| crystal | symmetry | system | theory | remark | result |
|---|---|---|---|---|---|
| the aqueous cleavage of the Si-O bond of Si(OH)3-OHf(OH)3 (a cluster model of a silicate of Hf) by HF with H3O⁺ | - | 3 further explicit waters, etchant at 1 mol/L, its parts already together, associative path | ωB97M-V/C-PCM//B3LYP-D4 | this method missed its lab check; the change with temperature is unreliable; the metal has fewer neighbors than in many solids, so may react far more easily than its film; the metal may hold too few waters; forms with a further bridge, which can be much lower, were left out | log10 of the Eyring rate per bond in s⁻¹ (80 °C, 1 mol/L of preassociated etchant) 4.7 |
| the reaction SiF3N(CH3)2* → SiF2N(CH3)2* + F* on Si-terminated NiSi2(111) | - | - | RPBE//rev-vdW-DF2 | not checked against measurements | reaction energy (each species adsorbed separately) -0.15 eV |
| gas-phase dissociation Hf(NMe2)2(OMe) → Hf(NMe2)2 + OCH3 | - | - | r²SCAN-D4//ωB97X-D3(BJ) | not checked against measurements | bond dissociation energy at 0 K 5.14 eV |
| vanadium disilicide (VSi₂) | P6₂22 | freestanding nanowire (growth direction [21̄1̄0], diameter 0.79 nm), 18-atom V₆Si₁₂ repeat unit, axial transport at 300 K | r²SCAN | not checked against measurements; partly reconstructed from the ideal cut; magnetic here, unlike the bulk, perhaps spuriously; functionals differ widely on its moments | ballistic conductance 2.06 G₀; ballistic conductance per cross-sectional area 0.322 ×10¹⁵ S/m²; ratio to the bulk's ballistic conductance per area 0.789; ratio to the bulk's conductivity (at the same constant relaxation time) 0.758; share of the ballistic conductance in the better-conducting spin channel 50 % |
| monoclinic HfO2 | P21/c | Nb on Hf's site next to interstitial N, charge +4, C1 symmetry, local vibrational mode: the highest of 2 | r²SCAN | its lab check passed, but had no case like this | isotope shift of the harmonic wavenumber (¹⁵N in place of ¹⁴N at the defect's N) -24.2 cm-1 |
| dehydrated a-SiO₂ surface carrying free OH groups (1.4 per nm²) alongside strained, exposed Si atoms | - | C atom (in C4H13N2Si; bonded to 3 H and N; one of 4 alike) of reacted SiH(NMe2)3 (split into C4H13N2Si (on O) and C2H6N (on Si)), adsorption density 0.69 nm⁻² | HSE06 ΔSCF on r²SCAN+rVV10 geometries | not checked against measurements; one small patch, and a learned potential made the glass; the surface is metastable, as it has a lower form; other products may be lower | core-level C 1s binding-energy shift (relative to C bonded to 3 H and N in gaseous SiH(NMe2)3) 0.15 eV |
| reaction Ru(C6H6)(chd)* → Ru(cyclo[CH2CHCHCHCHCH])(C6H6)* + H* on Ru(0001) precovered with 7.5 H per nm² | - | 1.59 nm² cell, chd: 1,3-cyclohexadiene | RPBE//rev-vdW-DF2 | the reactant is unbound in this method, so this means little | activation barrier from the adsorbed reactant 0.86 eV |
| halite-type Al₀.₈₃Sc₀.₁₇N with gallium replacing 16.7% of the host cations | - | cell and ions relaxed to zero stress, single Al₃₂Sc₈Ga₈N₄₈ SQS cell | r²SCAN+rVV10 | - | effective coordination number of N 5.9; mean bond length of N 2.070 Å |
| an extra H atom in amorphous Cu50Zr50 | - | mean over cells, at the highest saddle of the easiest endless path | r²SCAN | a learned potential made the glass | distance from H to the nearest host atom 1.86 Å; coordination number of H 3.3 |
| single Cu adatom on free-standing pristine monolayer 1H-WSe₂ under 2% biaxial tensile strain | - | at its landing site | r²SCAN+rVV10 | - | Bader charge of Cu 0.34 e; Hirshfeld moment of Cu 0.22 μB; net spin moment 1 μB; shortest Cu-Se distance 2.33 Å; shortest Cu-W distance 2.78 Å |
| a-InGaZnO₄ obtained at a quenching rate of 270 K ps⁻¹ | - | O atom (bonded to 1 In and 2 Ga at 1.88 to 2.15 Å), melt-quench model no. 4, without defects | r²SCAN | such values missed their lab check; a learned potential made the glass; the sign means little, as η is near 1 | quadrupole coupling C_Q of ¹⁷O 5.29 MHz; field-gradient asymmetry η 0.96 |
| bare MgO(100) slab | - | etch step HF(g) → F (on 1 Mg) + H (on 1 O) (HF splitting its H-F bond, starting over Mg and O), simulation cell of 1.41 nm² | HSE06-D3(BJ)//r²SCAN+rVV10 | - | calculated gap of the thin slab with its surface states (before the step) 4.86 eV; highest occupied level of the slab (before the step, relative to vacuum) -6.12 eV; lowest unoccupied level of the slab (before the step, relative to vacuum) -1.26 eV; calculated gap of the thin slab with its surface states (with the products adsorbed) 4.94 eV |